Simulation summary

| formula | symmetry | case | functional | remark | result |
|---|---|---|---|---|---|
| ceria (CeO₂) | #225 | under biaxial strain of -1.5% in the (001) plane | DFT (PBEsol) | doubtful | electron effective mass m* 3.03 m0 |
| CsCl-type PdIn | - | - | r2SCAN meta-GGA | - | average volume per atom 17.4 Å^3/atom |
| ZnCu2Ge | Fm-3m | - | DFT-LDA | - | formation enthalpy 0.08 eV per atom |
| hexagonal TiTa₂N₃ (titanium tantalum nitride) | #187 | - | MACE-MPA-0 (machine-learned potential) | - | average volume per atom 10.5 Å^3/atom |
| cubic Co-Cu-Ga compound CoCuGa₂ | #225 | - | PW91 | - | DOS within ~0.2 eV of E_F 0.513 states/eV per atom; average Fermi velocity 5.788 10⁵ m/s |
| tetragonal Ge1 Nb1 Si3 W1 | #99 | - | PET-OMat-S (machine-learned potential) | - | formation enthalpy -0.31 eV per atom |
| orthorhombic As2 O1 Si2 | #36 | - | DFT (PBE) | - | bulk elastic modulus 32 GPa |
| wurtzite MgTe | - | - | PET-OMAD-S (machine-learned potential) | - | average κ_L at 300 K 8.530 W/(m K); lattice thermal conductivity perpendicular to the c axis at 300 K 8.008 W/(m K); c-axis lattice thermal conductivity at 300 K 9.575 W/(m K); κ_l,avg (300 K, no isotope scattering) 8.808 W/(m K) |
| antifluorite Mg₂Sn | #225 | at 3 GPa | r2SCAN meta-GGA | - | lowest ω_opt(Γ) (< 0 if imaginary) 214.1 cm-1 |
| tetragonal C1 N3 Ti4 | #123 | - | PET-OMAD-S (machine-learned potential) | without LO-TO splitting | highest Γ-point phonon frequency 656 cm-1 |
| B2 LaCd | - | at 1 GPa | DFT (PBEsol) | - | bulk elastic modulus 55 GPa |
| cubic CaAuAs (calcium gold arsenide) | #216 | - | PET-OMAD-S (machine-learned potential) | - | formation enthalpy -0.71 eV per atom |